compound, case, method, remark, ¹¹⁵In nuclear quadrupole coupling constant (C_Q) [MHz], electric-field-gradient (EFG) asymmetry η
InGaZnO₄ quenched into the amorphous state at 270 K ps⁻¹, "In atom (bonded to 5 O and 1 H; to 6 O without the defect; 2.08 Å from the defect) at an O vacancy holding two H (charge 0; as two H on metals; the missing O was bonded to 2 In and 2 Zn; nearest metals Zn at 1.8 Å, Zn at 2.0 Å, In at 2.2 Å, Ga at 3.4 Å and Ga at 3.5 Å)", r2SCAN meta-GGA, "such values missed their lab check, which had only other elements; a learned potential made the glass; includes a lasting rearrangement of the glass", 233, 0.83